## Hf3Sr2O8 (C2/m, monoclinic), (110) slab, top layer O, then O and Sr, from the bulk band edges
r2SCAN results
electron affinity χ: 1.29 eV

## Li3PO4 (Pnma, orthorhombic), (100) slab, top layer Li2O2, then PO, from the bulk band edges
r2SCAN results
electron affinity χ: -0.15 eV

## FeCuLuBaO5 (P4mm, tetragonal), (103) slab, top layer a half layer of O, then Ba, O and Fe, from the bulk band edges
r2SCAN+U results
electron affinity χ: 4.35 eV

## CsSCN (Pnma, orthorhombic), (001) slab, top layer S, then Cs, from the bulk band edges
HSE06 results
electron affinity χ: 0.68 eV

## LiSbF4 (P213, cubic), (210) slab, top layer F, then Sb, from the bulk band edges
r2SCAN results
electron affinity χ: 1.36 eV

## La2Ti2O7 (P21), (10-1) surface, ending in O over O, from the bulk band edges
HSE06 results
electron affinity χ: 2.32 eV

## CrRb2O4 (Pnma, orthorhombic), (100) slab, top layer Rb, then 2 O, O, Cr and O, from the bulk band edges
r2SCAN results
electron affinity χ: 3.03 eV

## ZnBaPF (P4/nmm, tetragonal), (101) slab, top layer Ba, then ZnF, from the bulk band edges
HSE06 results
electron affinity χ: 1.43 eV